Simulation summary

monoclinic HfO2(-111) hydroxylated to 2.3 bridged and 2.3 terminal OH groups/nm², surface O atom (bonded to 3 Hf, and to Hf of the adsorbate; 1.3 Å below the adsorbate-free surface's top heavy atom) beside the adsorbed product of the step O-H* + Hf(NEtMe)4 → O-Hf(NEtMe)3* + HNEtMe, adsorption density 0.76 nm⁻² by r2SCAN ΔSCF on r2SCAN+rVV10 geometries (remark: its lab check passed, but had no case like this; the product may have lower forms) → core-level O 1s binding energy (from the vacuum level of the adsorbate-free surface, calibrated to one measured line) 535.12 eV, core-level O 1s binding-energy shift (relative to the substrate's own line) -0.09 eV, initial-state part of the O 1s shift (relative to the substrate's own line) -0.07 eV, final-state (screening) part of the O 1s shift (relative to the substrate's own line) -0.02 eV
the aqueous cleavage of the Si-O bond of Si(OH)2-O in the ring Si(OH)2O(SiH2O)3 (a cluster model of SiO2) by water, 3 further explicit waters, in pure water, associative path by ωB97M-V/C-PCM//B3LYP-D4 (remark: this method missed its lab check; in ωB97M-V/SMD it lies below a neighboring minimum, so is no barrier from that side) → Gibbs energy of the second transition state relative to the separated reactants (2 H transfers, 25 °C) 91.1 kJ/mol, Gibbs energy of the third transition state relative to the separated reactants (Si-O breaks and H transfer, 25 °C) 90.4 kJ/mol
clean α-Al2O3(0001) slab, C atom (bonded to H and 2 C; C-C 1.40 to 1.41 Å; one of 2 alike) of intact adsorbed ZrCp(NMe2)3, adsorption density 0.73 nm⁻² by HSE06 ΔSCF on r2SCAN+rVV10 geometries (remark: not checked against measurements; partly dissociated, with a bond stretched by over 18%; at best metastable, as a reacted form is lower) → core-level C 1s binding-energy shift (relative to C bonded to H, 2 C and Zr in gaseous ZrCp(NMe2)3) -0.42 eV
amorphous indium zinc oxide with an atomic In:Zn ratio of 1:3, H atom (neighbours Zn at 1.73 Å (which has 4 O), Zn at 2.13 Å (5 O); nearest O at 2.12 and 2.66 Å) with the most spin in its sphere at interstitial H (charge 0; as H on metal; nearest metals Zn at 1.7 Å, Zn at 2.1 Å, Zn at 2.8 Å, Zn at 3.0 Å and Zn at 3.1 Å) by LAK on r2SCAN geometries (remark: a learned potential made the glass; the structure isn't a minimum in HSE06; this form is never the stable one in HSE06) → net s spin on the atom (in its PAW sphere) 0.228 electrons
Pca2₁ Hf0.5Zr0.5O2 with 9.38% Co on cation sites, compensated by vacancies on 4.69% of O sites, stress-free, one Zr15Hf14Co3O61 SQS, monodomain, 1 = long axis, 3 = polarization direction with fluorite as the nonpolar reference by r2SCAN (remark: not checked against measurements) → piezoelectric constant e33 -0.84 C/m², piezoelectric constant e31 -0.23 C/m², piezoelectric constant e32 -1.05 C/m², piezoelectric constant e15 0.18 C/m², piezoelectric constant e24 0.89 C/m²
Pt grown pseudomorphically on Al(100) by rev-vdW-DF2 (remark: the same calculation in r2SCAN+rVV10 missed its lab check on wetting) → energy per atom to add monolayer 1 from the unstrained bulk metal (negative if it wets) -1.07 eV, energy per atom to add monolayer 2 from the unstrained bulk metal 0.48 eV, energy per atom to add monolayer 3 from the unstrained bulk metal 0.09 eV, change in surface energy from the first monolayer, against the bulk metal -2.10 J/m², energy per atom to bury the first monolayer under the substrate's top layer -0.45 eV
4H-SiC (P63mc), Au on Si's site, on the hexagonal site of Si, net spin 2 μB at charge +1 and 3 μB at charge 0 by HSE06 (remark: such values missed their lab check) → emission width at 0 K (electron capture at charge +1) 0.33 eV
aqueous cleavage of the Si-Si bond of SiH3-SiH3 (a cluster model of silicon) by F⁻, explicit solvation by 3 further H2O, 1 mol dm⁻³ etchant, by an associative mechanism by ωB97M-V/C-PCM//B3LYP-D4 (remark: this method missed its lab check; no saddle was found, so a constrained structure stands in for it) → Gibbs energy of the third transition state relative to the separated reactants (Si-O forms, 25 °C) 79.4 kJ/mol
(0001) face of alpha-quartz SiO2 bearing 9.7 geminal silanols per square nanometer, etch step (*O)2SiF(OH) + HF(g) + NH3(g) → (*O)2SiF2 + H2O(g) + NH3(g) (HF replacing OH, with NH3 as the proton's relay), periodic slab with a lateral area of 1.44 nm² by HSE06-D3(BJ)//r2SCAN+rVV10 (remark: not checked against measurements) → reaction energy (from the separated reactants to the separated products) 0.12 eV, reaction energy (from the separated reactants to the adsorbed products, before desorption) -0.64 eV, desorption energy of both gaseous products 0.76 eV
gaseous Ru(CO)2(NCMe), name: (acetonitrile)dicarbonylruthenium by ωB97M-V//ωB97X-D3(BJ) (remark: not checked against measurements) → adiabatic electron affinity 0.70 eV
zincite (zinc monoxide), copper interstitial defect (Cu_i), q = +1, defect density 1×10²⁰ cm⁻³, without phonon-carrier scattering, orientational average by PBEsol (partly with r2SCAN force constants) + T-matrix and Boltzmann transport (remark: the same calculation in r2SCAN missed its lab check on dopants that give free carriers; the defect's scattering is probably a little low) → reduction of the lattice thermal conductivity at 300 K 43 %, added thermal resistivity at 300 K 17 m K/kW
gas-phase reaction HfCpCl3 + Si(OOH)(OSiH3)3 → Hf(OOSi(OSiH3)3)CpCl2 + HCl, second reactant: a molecular model of a hydroperoxide; surface modeled: silica by PW6B95-D3(BJ)//ωB97X-D3(BJ) (remark: not checked against measurements; the new group bends back onto the metal, which a surface may not allow) → reaction enthalpy at 298 K -24.5 kJ/mol
HfCp(NMe2)3 adsorbed on Ru(0001), with a quarter layer of O in hcp hollows (2×2), molecularly adsorbed at 0.99 per nm² by r2SCAN+rVV10 (remark: not checked against measurements) → adsorption energy (negative if bound) -2.33 eV
interstitial O in amorphous In-Ga oxide (In:Ga = 1:2), at a site where it rests at charge 0 as a peroxide ion, with O bonded to Ga at 1.95 Å, In at 2.18 Å, and O bonded to In at 2.14 Å, In at 2.15 Å, Fermi level at the conduction band minimum, against ½O2 by HSE06 (remark: a learned potential made the glass; not checked against measurements, and a related check on crystals missed; one site in one model; includes a lasting rearrangement of the glass) → formation energy (charge -2) -1.31 eV
RuAl (ruthenium monoaluminide) (Pm-3m), B trapped at a vacancy of Al, B with 8 Ru and 6 Al neighbors by r2SCAN (remark: not checked against measurements; the lone vacancy reconstructs, with one Ru atom moved from its own site to a site of Al) → binding energy of interstitial B to the vacancy (positive if they attract, without zero-point energy) 2.51 eV, binding energy of interstitial B to the vacancy (positive if they attract, with zero-point energy) 2.61 eV
amorphous In-Zn oxide (In:Zn = 2:1), O atom (bonded to 3 In and 1 Zn; 3.36 Å from the defect) at an O vacancy (charge +2; the missing O was bonded to 3 In and 1 Zn; nearest metals Zn at 1.9 Å, In at 2.1 Å, In at 2.4 Å, In at 2.9 Å and In at 3.3 Å) by r2SCAN (remark: not checked against measurements; a learned potential made the glass; includes a lasting rearrangement of the glass; without the cell's charged background, about 0.2 eV higher per unit of positive charge; with the core hole its sign may differ) → initial-state O 1s binding-energy shift (relative to its element's mean in the defect-free film) -0.14 eV, initial-state O 1s binding-energy shift (relative to the same atom without the defect) 0.10 eV
otherwise H-covered Si(001)-2×1, with its top three layers of Ge, reaction Cl* + H* → HCl(g) (recombinative desorption) at neighbouring atoms of two dimers in one row (Ge-Cl and Ge-H), 2.36 nm² cell by transition-state theory on RPBE//r2SCAN+rVV10 (remark: r2SCAN+rVV10 missed its lab check on barriers; the saddle may be that of another motion) → log10 of the rate constant of crossing the barrier in s⁻¹ (400 °C) 3.1, log10 of the rate constant of crossing the barrier in s⁻¹ (600 °C) 5.9, log10 of the rate constant of crossing the barrier in s⁻¹ (800 °C) 7.6, log10 of the rate constant of crossing the barrier in s⁻¹ (1000 °C) 8.8
clean Mo(110) surface, diethylzinc adsorbed on a full inhibitor layer of (dimethylamino)trimethylsilane (bound by SiMe3(NMe2) → SiC5H14N* + ½ H2; 2.0 per nm²), lateral cell area: 1.54 nm² by r2SCAN+rVV10 (remark: the adsorbed precursor has a lower state, perhaps behind a barrier; the inhibitors move aside, over an unknown barrier) → shortest distance from the molecule's Zn to the surface's Mo 2.61 Å, height of the precursor's Zn above the undisturbed layer's top heavy atom -2.7 Å, net Bader charge of the adsorbed molecule -0.53 e
zircon-type ZrSiO4, bromine substitutional on oxygen (BrO) by r2SCAN → distance from the Br atom to its nearest neighbour, Si (charge +1) 2.17 Å, displacement of the Br atom from the lattice site (charge +1) 0.44 Å, distance from the Br atom to its nearest neighbour, Zr (charge -1) 2.48 Å, displacement of the Br atom from the lattice site (charge -1) 0.33 Å
Al (aluminium) (Fm-3m), [100] tensile test at a constant confining pressure of 8 GPa, other stresses relaxed, stress and strain measured from the hydrostatically compressed state by r2SCAN → strain enthalpy (at 1% tensile strain) 0.6 meV/atom, strain enthalpy (at 2.5% tensile strain) 3.8 meV/atom, strain enthalpy (at 5% tensile strain) 14.8 meV/atom, strain enthalpy (at 7.5% tensile strain) 32.2 meV/atom, strain enthalpy (at 10% tensile strain) 55.4 meV/atom, strain enthalpy (at 12.5% tensile strain) 83.7 meV/atom
an isolated pair of neutral Y and Hf atoms, lowest electronic state found, relative to the separate atoms by scalar-relativistic ωB97M-V (remark: not checked against measurements) → interaction energy (0.35 Å apart) 9490.6 eV, interaction energy (0.4 Å apart) 6502.6 eV, interaction energy (0.45 Å apart) 4583.2 eV, interaction energy (0.5 Å apart) 3262.3 eV, interaction energy (0.6 Å apart) 1701.2 eV, interaction energy (0.7 Å apart) 961.3 eV
gaseous Cu(O2CH), name: (formato)copper by ωB97M-V//ωB97X-D3(BJ) → change in the cation's energy on relaxing from the neutral's geometry -0.40 eV, change in the anion's energy on relaxing from the neutral's geometry (the anion is rearranged) -0.28 eV
aqueous-phase reaction between H2O2 and GeH(OH)3 forming H2O and Ge(OH)4, 1 molar in pure water, molecules treated as undissociated, explicit solvent omitted by DLPNO-CCSD(T)/CBS//B3LYP-D4 plus ωB97M-V/SMD solvation (remark: checked against only a few measurements) → Gibbs energy of reaction at 25 °C -384.4 kJ/mol
AlH2Cl* → AlHCl* + H* on W(110) by RPBE//rev-vdW-DF2 (remark: this method puts whole depositions too far uphill) → reaction energy (each species adsorbed separately) -0.18 eV
aqueous cleavage of the Ge-H bond of GeH(GeH3)2-H (a cluster model of germanium) by HF with acetic acid, reactants plus 3 explicit H2O, preformed etchant complex conc. 1 M, direct non-adduct route by r2SCAN-D4/SMD//B3LYP-D4 (remark: this method missed its lab check; the change with temperature is unreliable; ωB97M-V's barriers for Ge and SiGe are far above those from measured etch rates) → log10 of the Eyring rate per bond in s⁻¹ (80 °C, 1 mol/L of preassociated etchant) -6.2
bare amorphous InGaZnO4, Ru atom (bonded to 10 C, and to In of the surface) of intact adsorbed RuCp2, coverage 0.86 per nm² by r2SCAN ΔSCF on r2SCAN+rVV10 geometries (remark: not checked against measurements; one small patch, and a learned potential made the glass; a bond of the surface opens; less sure for a transition metal in a compound) → core-level Ru 3d5/2 binding-energy shift (relative to Ru bonded to 10 C in gaseous RuCp2) 1.65 eV, initial-state part of the Ru 3d5/2 shift (relative to Ru bonded to 10 C in gaseous RuCp2) 2.87 eV, final-state (screening) part of the Ru 3d5/2 shift (relative to Ru bonded to 10 C in gaseous RuCp2) -1.22 eV
Ce-doped polar orthorhombic Hf0.5Zr0.5O2 (Pca2₁) with Ce on 6.25% of cation sites, film orientation (111), biaxial strain 0%, alloy model: one Hf15Zr15Ce2O64 SQS, domain state: single, tensor axes: 1 = long axis, 3 = P direction from the fluorite reference by r2SCAN (remark: not checked against measurements) → piezoelectric constant e33 -1.39 C/m², piezoelectric constant e31 -1.82 C/m², piezoelectric constant e32 -1.64 C/m², piezoelectric constant e15 -0.25 C/m², piezoelectric constant e24 0.68 C/m²
amorphous In2O3, hydroxyl's O at interstitial H (charge +1) by r2SCAN ΔSCF (remark: a learned potential made the glass; some sites aren't minima in HSE06; some sites include a lasting rearrangement of the glass) → scatter (1σ) of the core-level O 1s binding-energy shift (over 16 sites) 0.40 eV
dangling bond of Ge3≡Ge• type near the Ge(001)/GeO2 interface, 0.9 Å into the Ge from interface 1, total charge +1, reaction: Ge-H + H on an anion → bare Ge + H2 by HSE06 (remark: one path at one site in one model; a doubtful saddle; no saddle lies above both ends; not checked against measurements) → energy of the transition state relative to the neutral dangling bond alone, H2 in the gas and a hole at the valence edge of Ge 0.45 eV
antipolar orthorhombic (Pbca) Hf0.5Zr0.5O2 with Al on 6.25% of the cation sites and compensating vacancies on 1.56% of the O sites, clamped to the polar phase's (001) plane at -1% biaxial strain, in its own lowest orientation, one quasi-random Hf15Zr15Al2O63 cell by HSE06 on r2SCAN+rVV10 geometries (remark: not checked against measurements) → highest filled level relative to the polar Pca21 film's (aligned at the anions) -0.04 eV, lowest empty level relative to the polar Pca21 film's (aligned at the anions) 0.12 eV
gas-phase reaction Ba(iPr-amd)2 + H2O → Ba(OH)(iPr-amd) + HiPr-amd, iPr-amd: N,N'-diisopropylacetamidinato by PBE0-D3(BJ) (remark: not checked against measurements; the saddle lies below the separated products; the reactants first form a complex; the barrier from the reactants' complex may be much higher) → activation enthalpy at 298 K (one step, from separated reactants) -72.1 kJ/mol, activation entropy at 298 K and 1 bar (one step, from separated reactants) -143 J/(mol K)
In3AlAs4 (P-43m), Ta on In's site, an ordered alloy by DD-RSH-CAM → distance from the Ta atom to its nearest neighbour, As (charge +2) 2.49 Å, displacement of the Ta atom from the lattice site (charge +2) 0.02 Å